First-principles data

Calculations on Cu16MgCd7O32 (space group I-4) with r2SCAN+U, under hydrostatic pressure yield a hydrostatic bulk modulus of 143 GPa.

Calculations on LuWO4 (space group P2/c) with r2SCAN+U, under hydrostatic pressure yield a hydrostatic bulk modulus of 174 GPa.